compound	symmetry	system	theory	remark	result	lab value
Co<sub>2</sub>P<sub>2</sub>Ta	P-3m1	-	LDA	-	density of states within about 0.2 eV of the Fermi level 0.540 states/eV per atom	-
Se<sub>2</sub>SnZn	Cm	-	PBEsol	-	formation energy -0.42 eV/atom	-
ordered Sr<sub>0.5</sub>Ca<sub>0.5</sub>F	R-3m	-	PET-MAD-S 1.6 (machine-learned potential)	-	shear modulus (Hill average) 28.16 GPa; Young's modulus (Hill average) 70.33 GPa; elastic constant C11 81.21 GPa; elastic constant C12 26.79 GPa; elastic constant C13 27.25 GPa; elastic constant C33 96.02 GPa	-
Cd<sub>2</sub>MgSe<sub>4</sub>Zn	Amm2	-	PBEsol	-	formation energy -0.74 eV/atom	-
Al<sub>2</sub>Co<sub>2</sub>Si	P-3m1	uniaxially strained by +2% along [0001], zero transverse strain	MACE-MPA-0 (machine-learned potential)	-	lowest optical phonon at the zone centre (negative if imaginary) 187.3 cm⁻¹	-
LaNbPt<sub>2</sub>Ta	I-4m2	-	HSE06	-	density of states within about 0.2 eV of the Fermi level 0.923 states/eV per atom	-
Mg<sub>2</sub>S<sub>2</sub>Se<sub>3</sub>TeZn<sub>4</sub>	C2	-	SevenNet-l3i5+D3(BJ) (machine-learned potential)	-	volume 23.5 Å³/atom	-
AlGaO<sub>4</sub>Po	I-4m2	-	PET-MAD-S 1.6 (machine-learned potential)	-	volume 19.1 Å³/atom	-
NiSc<sub>3</sub>	Immm	-	HSE06	-	volume 20.3 Å³/atom	-
CdCu<sub>2</sub>PbSe<sub>2</sub>Te<sub>2</sub>	Fmm2	P = 2 GPa	PBEsol	without LO-TO splitting	highest zone-center phonon 206 cm-1	-
AIS (AgInS<sub>2</sub>)	P3m1	-	PBEsol	-	calculated band gap 0.00 eV	AgInS2 (chalcopyrite, I-42d): band gap 1.87 eV (300 K)
PbSi<sub>7</sub>	P3m1	-	HSE06	-	density of states within about 0.2 eV of the Fermi level 0.115 states/eV per atom	-